The (100) surface of Pt5Al [C2/m] (22.9 Å film) was studied in rev-vdW-DF2, where its workfunction equals 5.69 eV.
Within r²SCAN, Al2NiTb(001) [No. 63] (3.4 Å film) is found to have a workfunction of 3.90 eV.
Within PBEsol, AlMgCa(10-10) [No. 189] (20.3 Å film) is found to have a workfunction of 3.13 eV.
Sn2Cu2Mg2Sr(10-11) [No. 166] (11.5 Å film) was studied in HSE06, where its workfunction equals 4.08 eV.
ZrY2N3(10-10) [No. 164] (5.8 Å film) was studied in PBEsol, where its workfunction equals 3.12 eV.
Cu4Pd4Pt(001) [No. 139] (7.4 Å film) was studied in PBEsol, where its workfunction equals 5.08 eV.
The (100) surface of In4SbSe3 [I4/mmm] (14.7 Å film) was studied in r2SCAN+D3(BJ), where its workfunction equals 4.18 eV.
Within LDA, In4AgAu(101) [No. 123] (15.1 Å film) is found to have a workfunction of 4.25 eV.
Within LDA, Nb4Ta2CN5(100) [No. 12] (16.9 Å film) is found to have a workfunction of 3.66 eV.
The (100) surface of Sr2Pd2Ga [Fdd2] (10.1 Å film) was studied in SG4, where its workfunction equals 2.78 eV.
Within r2SCAN+D3(BJ)-ATM, PtY2(001) [No. 62] (13.1 Å film) is found to have a workfunction of 2.82 eV.
Within PBEsol, PtIr2(0001) [No. 164] (6.7 Å film) is found to have a workfunction of 5.59 eV.